DFT results

When CuAuS3 (space group C2/c) (element: Au) is calculated with r²SCAN, with a core hole, the mean Au 4f7/2 binding energy with a core hole is 84.32 eV and the range of the Au 4f7/2 binding energies over the sites is 0.41 eV.